First-principles data

ruthenium silicide (RuSi) (Pnma) was studied in MS-B86bl (remark: doubtful: it includes the strain energy of another functional's geometry), where its energy of formation equals -0.54 eV/atom. In the lab, RuSi (phase not stated) shows a formation enthalpy of -84.5 kJ/mol (298 K).
Within PBEsol, cesium iodide (CsI₂) (C2/m) is found to have a lowest optical phonon at the zone centre (negative if imaginary) of 11.97 cm⁻¹.
lithium sodium iodide (LiNa₃I₄) (I-42m) was studied in evGW0@r²SCAN, where its calculated band gap equals 6.70 eV.
Within r2SCAN, fcc Cu (+1.8% shear strain between [001] and [110]) is found to have a mean distance to the nearest neighbour of 2.514 Å, a shortest distance from Cu to its first shell of neighbours of 2.514 Å and a longest distance from Cu to its first shell of neighbours of 2.546 Å.
Within r²SCAN+D3(BJ), BiSb3Te6 (Cm) is found to have an energy of formation of -0.16 eV/atom.
Within PET-OMAD-S (machine-learned potential), strontium gold phosphide (SrAuP) (P-6m2) is found to have an elastic constant C44 of 30.14 GPa, a Poisson's ratio (Hill average) of 0.271, a longitudinal speed of sound in a polycrystal of 3.876 km/s, a transverse speed of sound in a polycrystal of 2.172 km/s and an elastic Debye temperature of 254.7 K.
aluminum indium antimonide (Al₃InSb₄) (P-43m) was studied in LAK, where its energy of formation equals -0.26 eV/atom.
cesium silver iridium chloride (Cs₂AgIrCl₆) (P-3m1) was studied in HSE06, where its volume equals 31.7 Å³/atom.